DFT results

decomposition of Si3H8* into SiH3SiHSiH3* and H* over Si/Ti-terminated TiSi2(131) in the C54 phase (lattice constants ordered a < b < c) by harmonic transition-state theory on RPBE//rev-vdW-DF2 (remark: it probably has a faster way to split) → log10 of the forward rate constant in s⁻¹ (200 °C) 12.1, log10 of the forward rate constant in s⁻¹ (300 °C) 12.3, log10 of the forward rate constant in s⁻¹ (400 °C) 12.5, log10 of the backward rate constant in s⁻¹ (300 °C, per site at unit coverages) 6.8, log10 of the reaction probability per collision from the gas (300 °C) -1.4
on-surface decomposition Al(CH3CH(CH2)CH3)* → Al* + CH3CH(CH2)CH3* over Al/Co-terminated CoAl(110) by harmonic transition-state theory on r2SCAN+rVV10//rev-vdW-DF2 (remark: the same calculation in rev-vdW-DF2 missed its lab check on barriers; the slab's lower magnetic state isn't used) → log10 of the forward rate constant in s⁻¹ (200 °C) -1.7, log10 of the forward rate constant in s⁻¹ (300 °C) 0.6, log10 of the forward rate constant in s⁻¹ (400 °C) 2.3, log10 of the backward rate constant in s⁻¹ (300 °C, per site at unit coverages) 4.9
Ta(CH3C(CH2)CH3)(CH3)3Cl* dissociation to Ta(CH3)3Cl* and CH3C(CH2)CH3* on Al-terminated Al3Ta(110) by harmonic transition-state theory on RPBE//rev-vdW-DF2 → log10 of the forward rate constant in s⁻¹ (200 °C) 11.3, log10 of the forward rate constant in s⁻¹ (300 °C) 11.7, log10 of the forward rate constant in s⁻¹ (400 °C) 11.9, log10 of the backward rate constant in s⁻¹ (300 °C, per site at unit coverages) -3.7
elementary step NH* → H* + N* on F/Rh(111) (F precoverage 13.9 nm⁻²), lateral cell area: 1.01 nm² by harmonic transition-state theory on rev-vdW-DF2 (remark: this method missed its lab check on clean surfaces' barriers) → log10 of the forward rate constant in s⁻¹ (200 °C) -6.4, log10 of the forward rate constant in s⁻¹ (300 °C) -2.9, log10 of the forward rate constant in s⁻¹ (400 °C) -0.5
N(CH3)3 transfer from adsorbed AlH(N(CH3)3) to the Al-terminated Al3Ti(110) surface (leaving adsorbed AlH) by harmonic transition-state theory on rev-vdW-DF2 (remark: this method missed its lab check on barriers) → log10 of the forward rate constant in s⁻¹ (200 °C) 8.1, log10 of the forward rate constant in s⁻¹ (300 °C) 9.1, log10 of the forward rate constant in s⁻¹ (400 °C) 9.8, log10 of the backward rate constant in s⁻¹ (300 °C, per site at unit coverages) 8.0
dissociation of adsorbed CH2CNHCH into adsorbed CH2CNHC and H on Ru(0001) by harmonic transition-state theory on r2SCAN+rVV10//rev-vdW-DF2 (remark: the same calculation in rev-vdW-DF2 missed its lab check on barriers) → log10 of the forward rate constant in s⁻¹ (200 °C) 9.7, log10 of the forward rate constant in s⁻¹ (300 °C) 10.3, log10 of the forward rate constant in s⁻¹ (400 °C) 10.7, log10 of the backward rate constant in s⁻¹ (300 °C, per site at unit coverages) 6.5
reaction SiHI* → SiH* + I* on Ru/Si-terminated CsCl-type RuSi(110) by harmonic transition-state theory on rev-vdW-DF2 (remark: this method missed its lab check on barriers; the saddle is mainly another motion than the bond's breaking) → log10 of the forward rate constant in s⁻¹ (200 °C) 11.8, log10 of the forward rate constant in s⁻¹ (300 °C) 11.9, log10 of the forward rate constant in s⁻¹ (400 °C) 11.9, log10 of the backward rate constant in s⁻¹ (300 °C, per site at unit coverages) 9.4
reaction AlH2(Cp)* → AlH(Cp)* + H* on Al/Ir-terminated IrAl(110) by harmonic transition-state theory on r2SCAN+rVV10//rev-vdW-DF2 (remark: the same calculation in rev-vdW-DF2 missed its lab check on barriers; a bond is so stretched that an adsorbate may be little more than its pieces; the saddle has no imaginary mode on a rigid slab) → log10 of the forward rate constant in s⁻¹ (200 °C) 10.8, log10 of the forward rate constant in s⁻¹ (300 °C) 11.2, log10 of the forward rate constant in s⁻¹ (400 °C) 11.5
reaction cyclo[CH(Si)CHCHCHCH]* → (Cp)* + Si* on Si-terminated Mo3Si(110) by harmonic transition-state theory on rev-vdW-DF2 (remark: this method missed its lab check on barriers) → log10 of the forward rate constant in s⁻¹ (200 °C) 10.2, log10 of the forward rate constant in s⁻¹ (300 °C) 10.6, log10 of the forward rate constant in s⁻¹ (400 °C) 10.8, log10 of the backward rate constant in s⁻¹ (300 °C, per site at unit coverages) 7.1
elementary step SiO* + * → O* + Si* on Mo(110) with 16.9 Si/nm² pre-adsorbed, lateral cell area: 1.12 nm² by harmonic transition-state theory on RPBE//rev-vdW-DF2 (remark: the barrier may be too high, as the path starts above the reactants' lowest state) → log10 of the forward rate constant in s⁻¹ (200 °C) 6.1, log10 of the forward rate constant in s⁻¹ (300 °C) 7.3, log10 of the forward rate constant in s⁻¹ (400 °C) 8.1, log10 of the reaction probability per collision from the gas (300 °C) 0.0
dissociation of SiFI* into SiF* and I* on Si-terminated hexagonal MoSi2(10-11) by harmonic transition-state theory on rev-vdW-DF2 (remark: this method missed its lab check on barriers; the surface itself rearranges) → log10 of the forward rate constant in s⁻¹ (200 °C) 8.8, log10 of the forward rate constant in s⁻¹ (300 °C) 9.5, log10 of the forward rate constant in s⁻¹ (400 °C) 10.0, log10 of the backward rate constant in s⁻¹ (300 °C, per site at unit coverages) 5.1
surface reaction Nb(CH3O)* + H* → Nb* + CH3OH* on the Si-terminated NbSi2(10-12) surface by harmonic transition-state theory on RPBE//rev-vdW-DF2 (remark: a much lower path may exist) → log10 of the forward rate constant in s⁻¹ (200 °C, per site at unit coverages) -15.3, log10 of the forward rate constant in s⁻¹ (300 °C, per site at unit coverages) -10.5, log10 of the forward rate constant in s⁻¹ (400 °C, per site at unit coverages) -7.1
surface reaction Ru(CH3CH(CH2)CH3)Cl3(ads) → Ru(CH3C(CH2)CH3)Cl3(ads) + H(ads) on Al-terminated RuAl(100) by harmonic transition-state theory on optB88-vdW//rev-vdW-DF2 (remark: the same calculation in rev-vdW-DF2 missed its lab check on barriers; the barrier may be too low, as DFT didn't follow the whole path) → log10 of the forward rate constant in s⁻¹ (200 °C) 8.7, log10 of the forward rate constant in s⁻¹ (300 °C) 9.4, log10 of the forward rate constant in s⁻¹ (400 °C) 9.9, log10 of the backward rate constant in s⁻¹ (300 °C, per site at unit coverages) 7.9
the reaction cyclo[CH(SiI2)CHCHCHCH]* → (Cp)* + SiI2* on Si-terminated IrSi(011) (axes b < a < c) by harmonic transition-state theory on rev-vdW-DF2 (remark: this method missed its lab check on barriers) → log10 of the forward rate constant in s⁻¹ (200 °C) 6.6, log10 of the forward rate constant in s⁻¹ (300 °C) 7.8, log10 of the forward rate constant in s⁻¹ (400 °C) 8.6, log10 of the backward rate constant in s⁻¹ (300 °C, per site at unit coverages) 10.1
elementary step CH2OH* → CH2* + OH* over (Ni,Si)-terminated NiSi(010) indexed with b < a < c by harmonic transition-state theory on r2SCAN+rVV10//rev-vdW-DF2 (remark: the same calculation in rev-vdW-DF2 missed its lab check on barriers) → log10 of the forward rate constant in s⁻¹ (200 °C) 8.8, log10 of the forward rate constant in s⁻¹ (300 °C) 9.6, log10 of the forward rate constant in s⁻¹ (400 °C) 10.2, log10 of the backward rate constant in s⁻¹ (300 °C, per site at unit coverages) -4.8
the reaction CH3CHCH* → CH2CHCH* + H* on Si-terminated PtSi(011) (axes b < a < c) by harmonic transition-state theory on RPBE//rev-vdW-DF2 → log10 of the forward rate constant in s⁻¹ (200 °C) 2.4, log10 of the forward rate constant in s⁻¹ (300 °C) 4.0, log10 of the forward rate constant in s⁻¹ (400 °C) 5.2, log10 of the backward rate constant in s⁻¹ (300 °C, per site at unit coverages) 0.1
the reaction CCCHCHO* → CCCHCO* + H* on Cu(111) by harmonic transition-state theory on optB88-vdW//rev-vdW-DF2 (remark: the same calculation in rev-vdW-DF2 missed its lab check on barriers) → log10 of the forward rate constant in s⁻¹ (200 °C) 2.7, log10 of the forward rate constant in s⁻¹ (300 °C) 4.7, log10 of the forward rate constant in s⁻¹ (400 °C) 6.0, log10 of the backward rate constant in s⁻¹ (300 °C, per site at unit coverages) 11.8
NH* → H* + N* on NH-precovered Ir(111) (5.8 NH/nm²), lateral cell area: 1.03 nm² by harmonic transition-state theory on optB88-vdW//rev-vdW-DF2 (remark: the same calculation in rev-vdW-DF2 missed its lab check on clean surfaces' barriers; the layer rearranges into a higher form than its reference, and a lower one may exist) → log10 of the forward rate constant in s⁻¹ (200 °C) 4.2, log10 of the forward rate constant in s⁻¹ (300 °C) 5.8, log10 of the forward rate constant in s⁻¹ (400 °C) 6.9, log10 of the backward rate constant in s⁻¹ (300 °C, per site at unit coverages) 4.9
reaction MoHCp2* → MoCp2* + H* on Mo/N-terminated β-Mo2N(001) by harmonic transition-state theory on rev-vdW-DF2 (remark: this method missed its lab check on barriers) → log10 of the forward rate constant in s⁻¹ (200 °C) 10.1, log10 of the forward rate constant in s⁻¹ (300 °C) 10.6, log10 of the forward rate constant in s⁻¹ (400 °C) 10.9, log10 of the backward rate constant in s⁻¹ (300 °C, per site at unit coverages) 9.3
Langmuir–Hinshelwood step cyclo[C(CHCH2)CHCHCHCH](a) + O(a) → cyclo[C(CHCH)CHCHCHCH](a) + OH(a) over Ni(111) by harmonic transition-state theory on r2SCAN+rVV10//rev-vdW-DF2 (remark: the same calculation in rev-vdW-DF2 missed its lab check on barriers) → log10 of the forward rate constant in s⁻¹ (200 °C, per site at unit coverages) 2.9, log10 of the forward rate constant in s⁻¹ (300 °C, per site at unit coverages) 4.6, log10 of the forward rate constant in s⁻¹ (400 °C, per site at unit coverages) 5.9, log10 of the backward rate constant in s⁻¹ (300 °C, per site at unit coverages) 4.5
reaction H2* + Cl* → HCl* + H* on N/Ti-terminated TiN(100) by harmonic transition-state theory on r2SCAN+rVV10//rev-vdW-DF2 (remark: the same calculation in rev-vdW-DF2 missed its lab check on barriers; freeing the products takes more than this barrier; a reactant or product has no intact minimum) → log10 of the forward rate constant in s⁻¹ (200 °C, per site at unit coverages) -6.8, log10 of the forward rate constant in s⁻¹ (300 °C, per site at unit coverages) -3.5, log10 of the forward rate constant in s⁻¹ (400 °C, per site at unit coverages) -1.1
dissociation of SiIOCH(CH2N(CH3)2)(CH3)* into SiOCH(CH2N(CH3)2)(CH3)* and I* on Si-terminated NiSi2(111) by harmonic transition-state theory on rev-vdW-DF2 (remark: this method missed its lab check on barriers; close to its periodic image, so may depend on the cell's size) → log10 of the forward rate constant in s⁻¹ (200 °C) 12.3, log10 of the forward rate constant in s⁻¹ (300 °C) 12.3, log10 of the forward rate constant in s⁻¹ (400 °C) 12.4, log10 of the backward rate constant in s⁻¹ (300 °C, per site at unit coverages) 10.6
SiH3SiH2SiH2* → SiH3SiH2* + SiH2* on Si-terminated TaSi2(10-12) by harmonic transition-state theory on optB88-vdW//rev-vdW-DF2 (remark: the same calculation in rev-vdW-DF2 missed its lab check on barriers) → log10 of the forward rate constant in s⁻¹ (200 °C) 6.2, log10 of the forward rate constant in s⁻¹ (300 °C) 7.4, log10 of the forward rate constant in s⁻¹ (400 °C) 8.3, log10 of the backward rate constant in s⁻¹ (300 °C, per site at unit coverages) 4.2
reaction CH3C* → CH3* + C* on Sc/Si-terminated ScSi(010) (axes c < a < b) by harmonic transition-state theory on r2SCAN+rVV10//rev-vdW-DF2 (remark: the same calculation in rev-vdW-DF2 missed its lab check on barriers) → log10 of the forward rate constant in s⁻¹ (200 °C) -1.9, log10 of the forward rate constant in s⁻¹ (300 °C) 0.8, log10 of the forward rate constant in s⁻¹ (400 °C) 2.8